* ferroelectric Pca2_1 Hf₀.₅Zr₀.₅O₂(001) film sandwiched between N-terminated TiN(111) electrodes under short-circuit conditions, 8 cation planes thick, ordered alloy, rock-salt TiN strained to fit the film, abrupt single-domain model, polarization counted from cubic fluorite, with 1 O added for each outermost cation at its top interface, polarized away from the top interface: r²SCAN+rVV10 (remark: not checked against measurements; an electrode reconstructed; an electrode reconstructed in the reference capacitor; includes any change in the interface's reconstruction) formation energy of the O-rich interface from the stoichiometric one, referenced to O₂ at 0 K without correction -2.69 eV per O added
* ferroelectric Pca2_1 ZrO₂(001) film sandwiched between Ti-terminated TiN(111) electrodes under short-circuit conditions, 8 cation planes thick, rock-salt TiN strained to fit the film, abrupt single-domain model, polarization counted from cubic fluorite, with 1/2 O added for each outermost cation at its top interface, polarized toward the top interface: r²SCAN+rVV10 (remark: not checked against measurements; includes any change in the interface's reconstruction) formation energy of the O-rich interface from the stoichiometric one, referenced to O₂ at 0 K without correction -5.81 eV per O added